DFT results

Calculations on CuInSe3Ti (P21/m) with r²SCAN yield a real permittivity ε′ at 633 nm of 11 and an imaginary permittivity ε″ at 633 nm of 14.